{"compound": "clean (110) surface of tungsten", "system": "surface W atom (bonded to 10 W, and to Cl and Mo of the adsorbate; 0.1 Å above the adsorbate-free surface's top heavy atom; one of 2 alike) beside reacted MoOCl4 (split into Cl2Mo (on W), O (on W) and 2 × Cl (on W)), at a coverage of 0.88/nm²", "method": "r²SCAN ΔSCF on r²SCAN+rVV10 geometries", "remark": "its lab check passed, but had no case like this; other products may be lower", "EB(W 4f7/2) (EF = 0, calibrated to one experimental line) [eV]": 31.48, "W 4f7/2 core-level shift with respect to the substrate line [eV]": 0.09, "initial-state W 4f7/2 chemical shift referenced to the substrate signal [eV]": 0.24, "final-state (screening) contribution to the W 4f7/2 binding energy shift from the substrate line [eV]": -0.15}